{"compound": "(010) RbBr2Cl surface", "space_group": "#8", "system": "5.1 Å thick layer", "method": "DFT (PBEsol)", "electron affinity (EA) [eV]": 4.17}
{"compound": "Rb2TeO2F4", "space_group": "#87", "method": "DFT (PBEsol)", "stiffness matrix element C33 [GPa]": 24.42, "stiffness matrix element C44 [GPa]": 5.96, "νH": 0.292, "longitudinal acoustic velocity (polycrystalline average) [km s⁻¹]": 2.316, "aggregate shear-wave velocity VS [km s⁻¹]": 1.255, "ΘD (elastic) [K]": 155.2}